Calculated properties

With r²SCAN, we obtain for a SnS-type single-layer SnSiSSe (top sublayer Si + Se, bottom sublayer Sn + S) (relaxed from a polar initial structure) (remark: not checked against measurements; the polarization's branch is taken from another method; another form is lower than the polar one) a 2D in-plane polarization Pin of 513 pC/m and a mean effective charge of a metal cation over its polar off-centre shift of 4.1 e. Calculations on an SnS-type monolayer of SiGeSeTe (Si and Se above, Ge and Te below) (relaxed from a polar start) with LDA (remark: not checked against measurements; the polarization's branch is taken from another method; another form is lower than the polar one) yield a 2D in-plane polarization Pin of 367 pC/m and a mean effective charge of a metal cation over its polar off-centre shift of 6.2 e.